According to r²SCAN+rVV10, Tl (0001)/single-layer PtSe<sub>2</sub> has a rigid work of separation of 0.581 J m⁻², a sheet-to-surface distance of 2.91 Å, a contact work function of 3.63 eV and an E<sub>vac</sub>(with sheet) − E<sub>vac</sub>(without sheet) of 1.02 eV.

According to r²SCAN+rVV10, AuAl<sub>2</sub> (111)/single-layer α-In<sub>2</sub>Se<sub>3</sub> (tetrahedral In down) has a rigid work of separation of 0.464 J m⁻², a sheet-to-surface distance of 2.65 Å, a contact work function of 4.43 eV and an E<sub>vac</sub>(with sheet) − E<sub>vac</sub>(without sheet) of 1.06 eV.